Computed values

La2AuAl3 (Fmmm) | r²SCAN | states at the Fermi level 0.71 per eV per atom
W3Mn8Al (P3m1) | r²SCAN | shear modulus 105 GPa | Young's modulus 244 GPa | Poisson ratio 0.17 | density 10.7 g/cm³ | hydrostatic bulk modulus 121 GPa | universal anisotropy index 0.07
RbCeIn2Cl6 (R3, No. 146) | r2SCAN+U | distance to the next valence band of its spin 0.67 eV | distance to the valence top of the other spin 0.67 eV
SrCu4Ga6 (P-6m2, No. 187) | r²SCAN | width of hyperbolic range 0.00 eV | mean interband ε2 from 800 to 2500 nm 66
LiLa2Pt4Si3 (P-4m2) | r²SCAN | mean Bader basin volume (Li) 3.0 Å³ | mean Bader basin volume (La) 20.4 Å³ | mean Bader basin volume (Pt) 24.7 Å³ | mean Bader basin volume (Si) 13.2 Å³
YRhCu2 (I4/mmm, No. 139) | r²SCAN | interband ε2 (3 eV) 15 | interband ε2 (5 eV) 11
HfZrNi2Cu2In2 (P-4m2, No. 115) | r²SCAN | states at the Fermi level 0.38 per eV per atom
Ti5Ru6Sb (Immm) | r²SCAN | plasma frequency 2.59 eV | rms Fermi velocity 4.18 ×10⁵ m/s | resistivity times mean free path 31.7 ×10⁻¹⁶ Ω m² | lowest plasma frequency 2.31 eV | highest plasma frequency 3.02 eV | resistivity times mean free path along best axis 24.6 ×10⁻¹⁶ Ω m²